Task: estimate the DFT (r2SCAN) result for orthorhombic Ca2PN3 (No. 64).
Answer: calculated least direct gap 3.12 eV

Q: What does hybrid DFT (HSE06) give for orthorhombic InAlO3 (No. 62)?
A: The energy of formation is -2.38 eV/atom.

Q: What does DD-r²SCANH with spin-orbit coupling give for orthorhombic Li2MgBr4 (No. 69)?
A: The excess of the least direct gap over the band gap by DD-r2SCANH is 0.05 eV.

Q: What does hybrid DFT (HSE06) give for orthorhombic ZnSnN2 (Pna21)?
A: The calculated least direct gap is 1.35 eV and the calculated band gap with spin-orbit coupling is 1.36 eV.

Task: estimate the r²SCAN+D4 result for trigonal Ti4Sb7Se17 (No. 143) (remark: the magnetic order is undecided).
Answer: largest atomic moment 0.44 μB, magnetisation 0.04 T, size of the spin polarisation at Fermi level 20 % and lead of parallel spins over the best other order 0.0 meV per magnetic atom

Q: What does r²SCAN+U+rVV10 give for triclinic Fe6O7 (No. 1)?
A: The energy of formation is -1.49 eV/atom.

Task: estimate the hybrid DFT (HSE06) result for orthorhombic CaInGaO4 (No. 62).
Answer: energy of formation -2.17 eV/atom

Task: estimate the the study of doping limits (r²SCAN, against HSE06's band edges) result for Li2Mg3SnP4 (P-42m).
Answer: n-type doping limit below the conduction-band bottom 0.18 eV, p-type doping limit above the valence-band top 1.25 eV and lower doping limit 0.18 eV